{"compound": "NaLi2BP2O8", "space_group": "P-1, No. 2", "method": "DFT (r2SCAN)", "shear modulus [GPa]": 38.9, "Young's modulus of elasticity [GPa]": 97.8, "transverse contraction ratio": 0.26, "calculated density [g/cm3]": 2.69, "incompressibility K [GPa]": 64.4, "universal anisotropy index A^U": 0.97, "measured": "density 2.684 g/cm³ (triclinic, single crystal, from X-ray cell)"}
{"compound": "Sr5CaAl2O8F2", "space_group": "Fmm2, No. 42", "method": "DFT (r2SCAN)", "shear modulus [GPa]": 64.0, "Young's modulus of elasticity [GPa]": 159, "transverse contraction ratio": 0.24, "calculated density [g/cm3]": 4.68, "incompressibility K [GPa]": 102, "universal anisotropy index A^U": 0.12}